Calculated properties

Task: estimate the r2SCAN result for Sc2Y2CSb2 (space group I4/mmm).
Answer: electrical resistivity at 300 K 81 μΩ·cm

Q: What does r2SCAN give for Mo5W3 (space group P4mm) (on the lattice of Ta3Mo5)?
A: The electrical resistivity at 300 K is 8 μΩ·cm.

Q: What does r2SCAN give for SnLu4N2S (space group P-6m2) (on the lattice of Sc4SnN2S)?
A: The electrical resistivity at 300 K is 17 μΩ·cm.

Task: estimate the PBEsol result for V2Zr4C3 (space group P31m) (on the lattice of Nb4V2C3).
Answer: electrical resistivity at 300 K 61 μΩ·cm

Task: estimate the PBEsol result for AgAuZr6 (space group Pm-3).
Answer: electrical resistivity at 300 K 55 μΩ·cm

Q: What does r2SCAN give for TiTa5CN5 (space group P3m1)?
A: The electrical resistivity at 300 K is 33 μΩ·cm.

Task: estimate the r2SCAN result for WSi (space group P213).
Answer: electrical resistivity at 300 K 83 μΩ·cm

Q: What does PBEsol give for Pt5W (space group R32)?
A: The electrical resistivity at 300 K is 41 μΩ·cm.

Task: estimate the PBEsol result for Al8CuAgW2 (space group P312).
Answer: electrical resistivity at 300 K 123 μΩ·cm

Task: estimate the PBEsol result for AgRh2Sc3 (space group P4/mmm).
Answer: electrical resistivity at 300 K 13 μΩ·cm

Task: estimate the PBEsol result for GaPd2ZnSr (space group I-4m2).
Answer: electrical resistivity at 300 K 14 μΩ·cm

Q: What does PBEsol give for WTi2 (space group P-3m1)?
A: The electrical resistivity at 300 K is 40 μΩ·cm.

Q: What does PBEsol give for ZrNbMoPd (space group F-43m)?
A: The electrical resistivity at 300 K is 27 μΩ·cm.

Task: estimate the PBEsol result for AuNiSn (space group P4/nmm).
Answer: electrical resistivity at 300 K 15 μΩ·cm

Q: What does r2SCAN give for CdZnAg2 (space group I-4m2) (on the lattice of Ag2ZnIn)?
A: The electrical resistivity at 300 K is 7 μΩ·cm.

Q: What does PBEsol give for Hf3TiC4 (space group I4/mmm)?
A: The electrical resistivity at 300 K is 17 μΩ·cm.

Task: estimate the PBEsol result for TaIrRhAl (space group I-4m2).
Answer: electrical resistivity at 300 K 31 μΩ·cm

Task: estimate the PBEsol result for HfZr2Al (space group I4/mmm).
Answer: electrical resistivity at 300 K 40 μΩ·cm

Q: What does r2SCAN give for Lu2PtAl3 (space group R-3m)?
A: The electrical resistivity at 300 K is 21 μΩ·cm.

Q: What does r2SCAN give for AlCu7 (space group P-6m2)?
A: The electrical resistivity at 300 K is 4 μΩ·cm.

Task: estimate the r2SCAN result for WTiC (space group I41md).
Answer: electrical resistivity at 300 K 32 μΩ·cm

Task: estimate the PBEsol result for fluorite-type CoSi2 (+1% biaxial strain in the (111) plane).
Answer: electrical resistivity at 300 K 10 μΩ·cm
Experimentally, unstrained CoSi2 (fluorite, Fm-3m) has a resistivity of 15 μΩ cm (298 K, approximate).

Q: What does PBEsol give for PdLiH (space group P4/mmm)?
A: The electrical resistivity at 300 K is 7 μΩ·cm.

Q: What does r2SCAN give for NiIrW2 (space group P4/mmm)?
A: The electrical resistivity at 300 K is 12 μΩ·cm.

Q: What does PBEsol give for GaTi4C2S (space group P-6m2)?
A: The electrical resistivity at 300 K is 19 μΩ·cm.

Q: What does r2SCAN give for AlInHf4 (space group P-6m2)?
A: The electrical resistivity at 300 K is 60 μΩ·cm.

Q: What does r2SCAN give for Ti2MoAu (space group P4/mmm)?
A: The electrical resistivity at 300 K is 30 μΩ·cm.

Task: estimate the PBEsol result for Cu3Rh (space group Pmm2).
Answer: electrical resistivity at 300 K 9 μΩ·cm

Q: What does PBEsol give for GaZnPdRu (space group F-43m)?
A: The electrical resistivity at 300 K is 5 μΩ·cm.

Q: What does PBEsol give for NbV2Sb (space group Ama2) (remark: doubtful)?
A: The electrical resistivity at 300 K is 99 μΩ·cm.

Task: estimate the r2SCAN result for Hf5Sc (space group P-62m).
Answer: electrical resistivity at 300 K 37 μΩ·cm

Task: estimate the r2SCAN result for Al2Ru3Nb (space group Cmmm).
Answer: electrical resistivity at 300 K 9 μΩ·cm